Calculated properties

monoclinic Cs₂BaNb₂O₇ (C2/m, No. 12) | DFT-r2SCAN | formation energy: -2.8 eV/atom
SrRhPdBi2 (P21/m) | r2SCAN+rVV10 | formation energy: -0.6 eV/atom
hexagonal K₂OsO₃ (P6₃/m, No. 176) | DFT-r2SCAN | formation energy: -1.4 eV/atom
rhombohedral Sr₂Ag₆Zn₃ (R3̄c, No. 167) | DFT-r2SCAN | formation energy: -0.2 eV/atom
orthorhombic CsCmGeS₄ (P2₁2₁2₁, No. 19) | r2SCAN+rVV10 | formation energy: -1.5 eV/atom
tetragonal AgMg₂AlS₄ (I4̄2m, No. 121) | DFT-r2SCAN | formation energy: -1.3 eV/atom
orthorhombic La₄AgGeN (Cmcm, No. 63) | DFT-r2SCAN | formation energy: -0.8 eV/atom
tetragonal YScIn₆ (P4/mmm, No. 123) | DFT-r2SCAN | formation energy: -0.5 eV/atom
TaVCoPt (Pmmm) | DFT-r2SCAN | formation energy: -0.4 eV/atom
tetragonal Rb₂Ca₂AsP (P4mm, No. 99) | r2SCAN+rVV10 | formation energy: -1.0 eV/atom
orthorhombic Bi₂MnRuO₈ (Cmmm, No. 65) | r2SCAN+U | formation energy: -1.3 eV/atom
HfPd4Au5 (P-1) | DFT-r2SCAN | formation energy: -0.4 eV/atom